DFT (r2SCAN) gives the (010) face of CoCuAl2 (space group #65) (5.6 Å film) a work function of 4.51 eV. DFT (PBE) predicts that the (101) face of θ-Al2Cu (space group #140) (11.3 Å film) has a work function of 4.43 eV. DFT (PBEsol) predicts that a (110) film of Cr2Al (about 8 Å thick, with Tl for the outermost Al) has a work function of 4.65 eV. DFT (PBE) gives the (100) face of Y2AlSi2 (space group #71) (4.1 Å film) a work function of 3.57 eV. DFT (PBEsol) gives the (100) surface of GaAl (space group Aem2) (9.1 Å film) a work function of 4.20 eV. DFT (PBE) gives the (11-20) face of Sn3CGe2 (space group #156) (6.1 Å film) a work function of 4.37 eV. DFT (LDA) gives a 2D form of TaPbPCl (space group #156) (3 layers) (remark: doubtful) a work function of 4.15 eV. DFT (r2SCAN) gives the (001) face of monoclinic CuF2 (4.7 Å film) a work function of 7.70 eV. DFT (PBEsol) gives Br substituting for Te (site 1 of 2) in a sheet of WTe2 (6.25% Br) a work function of 4.36 eV. DFT (PBE) predicts that the (0001) surface of TaGeSi (space group P3212) (6.6 Å film) has a work function of 4.23 eV. DFT (PBE) predicts that a (110) film of NiFe (about 9 Å thick ({100} on the underlying cubic axes)) has a work function of 4.54 eV. WC gives a (110)-oriented slab of PtFe (about 8 Å thick, with Ru for the outermost Fe) a work function of 5.14 eV.